DFT results

crystal, case, theory, remark, result
hydroxyl-covered monoclinic ZrO₂(1̄11) with a bridging OH density of 4.5 × 10¹⁴ cm⁻², "surface Zr atom (bonded to 6 O, and to N of the adsorbate; 1.5 Å below the adsorbate-free surface's top heavy atom) beside intact adsorbed NMe3, surface concentration Γ = 0.75 nm⁻²", r2SCAN ΔSCF on r2SCAN+rVV10 geometries, "its lab check passed, but had no case like this; less sure for a transition metal in a compound", Zr 3d5/2 core-level shift with respect to the substrate line -0.20 eV; Zr 3d5/2 BE shift from the substrate line (initial-state part only) -0.26 eV; Zr 3d5/2 final-state shift vs. the substrate line 0.06 eV
Mo(110)-(2×1) with 0.5 ML of O in threefold hollow sites, "Zr atom (in C9H24N3Zr; bonded to 3 N, H and C, and to 2 O of the surface) of reacted Zr(NEtMe)4 (split into C9H24N3Zr (on Mo and O) and C3H8N (on Mo)), surface concentration Γ = 0.55 nm⁻²", RPBE ΔSCF on r2SCAN+rVV10 geometries, not checked against measurements; other products may be lower; less sure for a transition metal in a compound, "core-level Zr 3d5/2 binding-energy shift (relative to Zr bonded to 4 N in gaseous Zr(NEtMe)4, after adding the adsorbate-free surface's work function) 0.37 eV"